| Formula | Case | Method | Remark | Result |
|---|---|---|---|---|
| SnS2 monolayer on a polar single-layer CuGaP2Se6 substrate | commensurate √3×√3/1×1 stack, 30° relative rotation, matching strain applied to the polar layer, its dipole moment directed away from SnS2, which faces its copper-free side | optB86b-vdW | not checked against measurements | VB edge position relative to E_vac on the upper side -6.009 eV; energy of the conduction band bottom with the top-side vacuum level set to zero -5.353 eV |
| bilayer of GaSe-type GaInTe2 (Te-Ga-In-Te from the bottom) in AbbA BccB stacking | atomic planes listed from the bottom, A/B/C for anions and a/b/c for cations | optB86b-vdW | not checked against measurements | VB edge position relative to E_vac on the upper side -5.248 eV; energy of the conduction band bottom with the top-side vacuum level set to zero -4.424 eV |
| bilayer of GaSe-type Ga2SSe (Se-Ga-Ga-S from the bottom) on PtSe2 in AbC AccA stacking | stacking notation starts at the bottom, capitals mark anions, common in-plane lattice imposed on the layers | HSE06 on r2SCAN+rVV10 geometries | not checked against measurements | valence-band maximum (VBM) energy referenced to the upper vacuum level, at a fraction 0.21 of the path from Γ to K -6.051 eV; share of the VBM partial charge density in layer 1 from the bottom 62 %; share of the VBM partial charge density in layer 2 from the bottom 38 %; lowest conduction-band energy referred to the vacuum above (at 0.44 of the way from the zone centre to M) -4.174 eV; layer 1 character of the conduction-band minimum (bottom layer = 1) 96 %; layer 2 character of the conduction-band minimum (bottom layer = 1) 4 % |
| bilayer of MoSiGeN4 (N-Si-N-Mo-N-Ge-N from the bottom) on MoSiGeN4 (N-Ge-N-Mo-N-Si-N from the bottom) in AbBcBbA BaAcAaB stacking | atomic planes listed from the bottom, A/B/C for anions and a/b/c for cations | DFT (LDA) | not checked against measurements | VB edge position relative to E_vac on the upper side -5.853 eV; energy of the conduction band bottom with the top-side vacuum level set to zero -4.557 eV |
| antiparallel bilayer of H-WTe2 on SnS2 in AbC AcA stacking | stacking notation starts at the bottom, capitals mark anions, common in-plane lattice imposed on the layers | DFT (LDA) | not checked against measurements | VB edge position relative to E_vac on the upper side -5.090 eV; energy of the conduction band bottom with the top-side vacuum level set to zero -4.830 eV |
| bilayer of boron phosphide on WSSe (Se-W-S from the bottom) in AbA Bc stacking | stacking notation starts at the bottom, capitals mark anions, common in-plane lattice imposed on the layers | rev-vdW-DF2 | not checked against measurements | VB edge position relative to E_vac on the upper side -5.357 eV; energy of the conduction band bottom with the top-side vacuum level set to zero -4.491 eV |
| vertical heterostructure of one HfSe2 monolayer on one polar α-In2Se3-type Al2Se3 monolayer | 1×1 on 1×1 supercell, polar layer strained to match, polarization pointing away from HfSe2, which sits on the sixfold-coordinated side | r2SCAN+rVV10 | not checked against measurements | valence band maximum at the Γ point with respect to the top-surface vacuum level -5.916 eV; share of the VBM partial charge density in layer 1 from the bottom 0.00 %; share of the VBM partial charge density in layer 2 from the bottom 100 %; vacuum-aligned CBM at M (top-side vacuum reference) -5.015 eV; layer 1 character of the conduction-band minimum (bottom layer = 1) 12 %; layer 2 character of the conduction-band minimum (bottom layer = 1) 88 % |
| bilayer of GaSe-type GaInS2 (S-Ga-In-S from the bottom) on PtSe2 in AbC BaaB stacking | stacking notation starts at the bottom, capitals mark anions, common in-plane lattice imposed on the layers | HSE06 on r2SCAN+rVV10 geometries | not checked against measurements | valence-band maximum (VBM) energy referenced to the upper vacuum level, at a fraction 0.21 of the path from Γ to K -6.481 eV; share of the VBM partial charge density in layer 1 from the bottom 71 %; share of the VBM partial charge density in layer 2 from the bottom 29 %; lowest conduction-band energy referred to the vacuum above (at 0.44 of the way from the zone centre to M) -4.542 eV; layer 1 character of the conduction-band minimum (bottom layer = 1) 97 %; layer 2 character of the conduction-band minimum (bottom layer = 1) 3 % |
| bilayer of GaSe-type Ga2SSe (S-Ga-Ga-Se from the bottom) on SnS2 in AbC BaaB stacking | stacking notation starts at the bottom, capitals mark anions, common in-plane lattice imposed on the layers | DFT (LDA) | not checked against measurements | VB edge position relative to E_vac on the upper side -5.970 eV; energy of the conduction band bottom with the top-side vacuum level set to zero -5.228 eV |
| 3-layer stack of α-In2Se3-type Ga2Se3 (fourfold side down) in AbBcA BaAcB AbBcA stacking | atomic planes listed from the bottom, A/B/C for anions and a/b/c for cations | DFT (LDA) | not checked against measurements; rough, as the gap is nearly or fully closed | VB edge position relative to E_vac on the upper side -6.177 eV; energy of the conduction band bottom with the top-side vacuum level set to zero -6.208 eV |
| AbC AbC-stacked ZrSSe/PtSe2 heterobilayer with ZrSSe on top, ordered Se-Zr-S from the bottom | stacking notation starts at the bottom, capitals mark anions, common in-plane lattice imposed on the layers | HSE06 on r2SCAN+rVV10 geometries | not checked against measurements | valence-band maximum (VBM) energy referenced to the upper vacuum level, at a fraction 0.24 of the path from Γ to K -6.004 eV; share of the VBM partial charge density in layer 1 from the bottom 79 %; share of the VBM partial charge density in layer 2 from the bottom 21 %; vacuum-aligned CBM at M (top-side vacuum reference) -5.019 eV; layer 1 character of the conduction-band minimum (bottom layer = 1) 1 %; layer 2 character of the conduction-band minimum (bottom layer = 1) 99 % |
| a bilayer of BiTeCl (Te-Bi-Cl from the bottom) in AbC AbC stacking | sites lettered from the bottom, anions in capitals | optB86b-vdW | not checked against measurements | VB edge position relative to E_vac on the upper side -6.990 eV; energy of the conduction band bottom with the top-side vacuum level set to zero -6.053 eV |